## (110)-oriented CuInSn surface (F$\bar{4}$3m), 4.5 Å film
LDA results
remark: doubtful: it includes the strain energy of another functional's geometry
surface energy: 0.9 J m⁻²